DFT results

r²SCAN with HSE06 band edges run on magnesium aluminum titanium oxide (MgAl2TiO6) (space group #146), Co-for-Mg substitution finished: (−1/0) defect level above the top of the valence band = 4.59 eV, (−1/0) defect level below the bottom of the conduction band = 0.65 eV
r²SCAN+rVV10 with HSE06 band edges run on Te2O3F2 (space group #2), vacant F site, 2i site, fractional coordinates 0.39, 0.8, 0.52, growth regime where this defect forms most readily (remark: further charges may be stable) finished: charge-state +1 formation energy (EF at the VB maximum) = -1.60 eV, charge-state 0 formation energy (EF at the VB maximum) = 1.37 eV, charge-state -1 formation energy (EF at the VB maximum) = 4.11 eV